Calculated properties

Crystal	Symmetry	Case	Method	Remark	Effective mass of electrons [m₀]
Ti2SiGeN4O2	P1	-1% biaxial strain in the (001) plane	r2SCAN+rVV10	-	2.93
Au1 Na5 O2 S1	No. 123	-	GLLB-SC	-	0.62
Ga5P4As	R3m	-	GGA-PBEsol	doubtful	0.31
InSe	-	sheet, -1.5% biaxial strain in its plane	PBE+D3(BJ)+SOC	-	0.18
KLuAlTaO6	P4mm	-	GGA-PBE	doubtful	0.42
chalcopyrite MgGeP₂	-	on the lattice of MgSiP2	GGA-PBE	-	0.36
Ba1 Hf2 O6 Pb1	No. 25	-	LDA	-	0.91
CaCl2-type CaBr₂	-	+1.2% biaxial strain in the (100) plane	vdW-DF-cx	-	0.80
α-NaN₃	-	at 1.5 GPa	GGA-PBEsol	-	1.02
ordered TlCl₀.₅Br₀.₅	No. 123	-	r2SCAN+rVV10	-	0.34
Si2GeO6	C2	-2% biaxial strain in the (001) plane	GGA-PBE	-	0.52
ordered KTa₀.₅Nb₀.₅O₃	No. 6	-4.5% biaxial strain in the (001) plane	GGA-PBEsol	-	0.43
Ca2 In2 O5	No. 25	-	LDA	-	0.28
spinel Sn₃N₄	-	-	GGA-PBEsol	-	0.10
Cs2 S3	No. 36	-	r2SCAN+rVV10	-	0.65
Bi5 Sb1 Se9	-	two-dimensional structure	GGA-PBE	-	0.12
Cs1 Fe1 S2	No. 71	-	r²SCAN	doubtful	4.65
Al4 N1 P3	No. 215	-	LDA	-	0.23
Pt1 S4 Zr1	No. 10	-3% uniaxial strain along [010]	GGA-PBEsol	doubtful	0.41
ordered In₀.₅Ga₀.₅S₀.₁₂₅Se₀.₈₇₅	No. 156	at 4 GPa	PBE+D3(BJ)	-	0.09
ordered Ba₀.₅Sr₀.₅Hf₀.₅Ti₀.₅O₃	No. 47	-	PBE+U	-	0.68
Al2 O6 Sc1 Y1	No. 14	-	GGA-PBE	-	0.50
O1 Te8	No. 5	-	GGA-PBEsol	-	0.17
H2ZnSO5	P-1	-2.4% biaxial strain in the (100) plane	r²SCAN	-	0.48